Calculated properties

Formula, Space group, Case, Functional, Remark, Result
C, Fd-3m, "B on C's site next to Sn on C's site, charge 0, spin 1/2, about C3v symmetry, nucleus: C with 4 C at 1.51 to 1.56 Å, 4.37 Å from the atom with the most spin, mean of 3 alike", r2SCAN on HSE06 geometries, in a test radical the isotropic part was over 25% off the all-electron value, ¹³C isotropic hyperfine parameter a_iso 4.41 MHz; ¹³C anisotropic hyperfine parameter b (A∥ = a + 2b) 1.71 MHz
3C-SiC, F-43m, "C on Si's site next to a vacancy of Si, 3C polytype, charge -1, spin 3/2, about Cs symmetry, nucleus: C with 1 C at 1.67 Å and 3 Si at 1.91 to 1.93 Å, 2.55 Å from the atom with the most spin", HSE, -, ¹³C isotropic hyperfine parameter a_iso 15.8 MHz; ¹³C anisotropic hyperfine parameter b (A∥ = a + 2b) 1.62 MHz; Voronoi spin population of the atom 0.046 electrons; PAW-sphere s spin population of the atom 0.007 electrons; N_p↑ − N_p↓ in the atom's PAW sphere 0.024 electrons